Compound, Case, Theory, Remark, Substitution energy [eV]
orthorhombic LaO4Ta, "Gd_{Ta}, on 1 of 4 sublattice sites", hybrid DFT (HSE06), doubtful: it includes the strain energy of another functional's geometry, 3.56